{"formula": "wurtzite ZnO containing 8.33 at.% beryllium relative to total cations", "case": "(0001) film at +3% biaxial strain, one quasi-random Zn44Be4O48 cell", "xc": "r2SCAN meta-GGA", "remark": "not checked against measurements", "static k value perpendicular to the c-axis at fixed strain": 9.54, "ε_∥(0) for E ∥ c at fixed strain": 10.41}
{"formula": "Na-doped wurtzite ZnO with 8.33% cation substitution and compensating O vacancies on 4.17% of O sites", "case": "stress-free, one quasi-random Zn44Na4O46 cell", "xc": "DFT (PBEsol)", "remark": "not checked against measurements; the gap is narrow, which makes responses unsure", "static k value perpendicular to the c-axis at fixed strain": 9.74, "ε_∥(0) for E ∥ c at fixed strain": 10.51}
{"formula": "wurtzite ZnS with Mg on 25% of the cation sites", "case": "stress-free, one quasi-random Zn36Mg12S48 cell", "xc": "r2SCAN meta-GGA", "remark": "not checked against measurements", "static k value perpendicular to the c-axis at fixed strain": 7.76, "ε_∥(0) for E ∥ c at fixed strain": 8.25, "electronic dielectric constant in the basal plane": 4.90, "ε_∞,∥": 4.99}
{"formula": "wurtzite ZnO with Ce on 2.08% of the cation sites and compensating vacancies on 2.08% of the cation sites", "case": "stress-free, one quasi-random Zn46CeO48 cell", "xc": "r2SCAN meta-GGA", "remark": "not checked against measurements", "static k value perpendicular to the c-axis at fixed strain": 10.39, "ε_∥(0) for E ∥ c at fixed strain": 10.35}
{"formula": "wurtzite GaN with Zn on 8.33% of the cation sites and Zr on 8.33% of the cation sites", "case": "(0001) film at +2% biaxial strain, one quasi-random Ga40Zn4Zr4N48 cell", "xc": "DFT-LDA", "remark": "not checked against measurements", "static k value perpendicular to the c-axis at fixed strain": 11.26, "ε_∥(0) for E ∥ c at fixed strain": 14.17}
{"formula": "wurtzite ZnO containing 25 at.% cadmium relative to total cations", "case": "(0001) film at 0% biaxial strain, one quasi-random Zn36Cd12O48 cell", "xc": "r2SCAN meta-GGA", "remark": "not checked against measurements", "static k value perpendicular to the c-axis at fixed strain": 9.73, "ε_∥(0) for E ∥ c at fixed strain": 10.67}
{"formula": "Sc-doped wurtzite ZnO with Sc on 8.33% of cation sites and charge-compensating vacancies on 4.17% of cation sites", "case": "stress-free, one quasi-random Zn42Sc4O48 cell", "xc": "HSE06 hybrid DFT", "remark": "not checked against measurements", "static k value perpendicular to the c-axis at fixed strain": 8.10, "ε_∥(0) for E ∥ c at fixed strain": 12.71}